DFT results

Calculations on the (110) surface of Mn2FeGa3 [P4/mmm] with r²SCAN yield a surface energy per unit area of 1.31 J/m². Calculations on Co2FeO4 [No. 74] with r²SCAN yield a bulk modulus K of 202 GPa. Calculations on Ba2CdTe3 (102) [No. 62] with r2SCAN+rVV10 yield a surface energy per unit area of 0.56 J/m². With HSE, we obtain for Bi16O25 [I-42m] a theoretical band gap of 0.57 eV. With r²SCAN, we obtain for CsTb2CuSe4 [Cmcm] (remark: 4f levels left out) a theoretical band gap of 1.13 eV. Calculations on CoSn4 [No. 68] with PBEsol+DMFT at 600 K with a fixed double counting yield a spectral weight on magnetic ions normalised to the total at the poorer edge of the DMFT energy gap, assigned 0 if there is no gap or a broad band sets it of 0.00 %. Calculations on MgCdTe2 [P-4m2] with r2SCAN+rVV10 yield a bulk modulus K of 40 GPa. Calculations on SrMnN2 [No. 61] with r²SCAN yield a modulus of rigidity (G) of 40 GPa and a modulus of elasticity of 107 GPa.